* anatase TiO₂ (100) (bulk I41/amd, free-standing slab, 8 cation layers), 2×1 supercell, 4 HCl adsorbed on each surface per 72 Å² cell: r²SCAN+rVV10 (remark: not checked against measurements; these methods wrongly put other TiO2 phases below rutile) energy above the bulk rutile polymorph (P42/mnm) plus free HCl at 0 K -53.0 meV per cation, bulk transformation energy from rutile (P42/mnm) to the polymorph from which the slab was cut -4.3 meV per cation